Simulation summary

We ran r²SCAN+U on 6H-Ru2NiBa3O9 (temperature: 600 K) and found that its grain-interior phonon thermal conductivity parallel to a at 100 nm grain size is 1.8 W m⁻¹ K⁻¹, its κ_L ∥ b (within one 100 nm grain) is 1.8 W m⁻¹ K⁻¹ and its c-axis κ_ph within one 100 nm crystallite is 1.7 W m⁻¹ K⁻¹. We ran r2SCAN meta-GGA on LiYF4 [I41/a] (at 600 K) and found that its grain-interior phonon thermal conductivity parallel to a at 100 nm grain size is 2.3 W m⁻¹ K⁻¹, its κ_L ∥ b (within one 100 nm grain) is 2.3 W m⁻¹ K⁻¹ and its c-axis κ_ph within one 100 nm crystallite is 2.9 W m⁻¹ K⁻¹. We ran r²SCAN+rVV10 on HfSnSe4 [C2/m] (at 300 K) and found that its grain-interior phonon thermal conductivity parallel to a at 100 nm grain size is 0.58 W m⁻¹ K⁻¹, its κ_L ∥ b (within one 100 nm grain) is 3.2 W m⁻¹ K⁻¹ and its c-axis κ_ph within one 100 nm crystallite is 1.8 W m⁻¹ K⁻¹. When RbNdSe2 [R-3m] (at 300 K) is calculated with r²SCAN+rVV10, the grain-interior phonon thermal conductivity parallel to a at 100 nm grain size is 3.0 W m⁻¹ K⁻¹, the κ_L ∥ b (within one 100 nm grain) is 3.0 W m⁻¹ K⁻¹ and the c-axis κ_ph within one 100 nm crystallite is 1.5 W m⁻¹ K⁻¹.